With r²SCAN, we obtain for tetragonal intermetallic MgHf2Ti (P4/mmm, No. 123) a D(E_F) of 0.94 per eV per atom.
Calculations on orthorhombic intermetallic La2Ga5Al3 (Ibam, No. 72) with r²SCAN yield an atomic volume of 20.6 A^3/atom.
With r²SCAN, we obtain for Ni5PtAl6 (Cmmm) an ε_2 at 3 eV excluding the intraband (Drude) term of 12 and an ε_2 at 5 eV excluding the intraband (Drude) term of 8.5.
With r²SCAN, we obtain for tetragonal intermetallic MnRh5Al4 (P4/mmm, No. 123) an ε_2 at 0.5 eV excluding the intraband (Drude) term of 31, an ε_2 at 0.75 eV excluding the intraband (Drude) term of 30, an ε_2 at 1 eV excluding the intraband (Drude) term of 30, an ε_2 at 1.25 eV excluding the intraband (Drude) term of 26, an ε_2 at 1.5 eV excluding the intraband (Drude) term of 23 and an ε_2 at 2 eV excluding the intraband (Drude) term of 20.
With r2SCAN+rVV10, we obtain for C8H32N4O16P4 (P-1) a m_h* along [10−1] of 6.6 mₑ and a hole effective mass at 20° from [101] of 26 mₑ.
With r²SCAN, we obtain for orthorhombic Ag2Br2F (Pnma, No. 62) a wavelength of the reflectance dip of 470 nm and a reflectance at the local minimum of the reflection spectrum of 5 %.
Calculations on monoclinic barium copper tantalum sulfide (BaCuTaS4) (P2_1/m, No. 11) with r2SCAN+rVV10 yield a nearest-neighbour Ta–S distance of 2.25 angstrom, a nearest-neighbour Cu–S distance of 2.27 angstrom and a nearest-neighbour Ba–S distance of 3.13 angstrom.
With r2SCAN+rVV10, we obtain for monoclinic La4As2TeSe (P2/m, No. 10) an elastic modulus c11 of 120 GPa, an elastic modulus c12 of 36.5 GPa, an elastic modulus c13 of 53.0 GPa, an elastic modulus c22 of 120 GPa, an elastic modulus c23 of 52.8 GPa and an elastic modulus c33 of 99.1 GPa.
With r²SCAN, we obtain for orthorhombic intermetallic Ti5VRh6 (Immm, No. 71) a V_zz(V) of -2.90 ×10²¹ V/m², a η_Q(V) of 0.06, an absolute value of the nuclear quadrupole coupling constant of vanadium of 3.65 MHz and a position of the highest-frequency peak in the vanadium NQR spectrum of 0.782 MHz.
With r²SCAN, we obtain for monoclinic intermetallic CaNi3ZnAl (P2/m, No. 10) a ρλ product along the least favorable axis of 17.9 ×10⁻¹⁶ Ω m².
With r²SCAN, we obtain for orthorhombic manganese gold antimonide (MnAu14Sb) (Amm2, No. 38) a formation enthalpy of -0.01 eV per atom.
Calculations on Fr6ICl5 (C2/m) with r2SCAN+rVV10 yield a Bader partial charge averaged over Fr sites of 0.86 e, a Bader partial charge averaged over I sites of -0.80 e and a Bader partial charge averaged over Cl sites of -0.87 e.